According to GAM, Hg3ZnSe4 (I-42m) (remark: without LO-TO splitting) has a top zone-centre optical mode of 162 cm^-1. According to DFT-HSE06, C15 TaV2 (Fd-3m) (-3% uniaxial strain along [110], other dimensions held) (remark: without LO-TO splitting) has a top zone-centre optical mode of 352 cm^-1.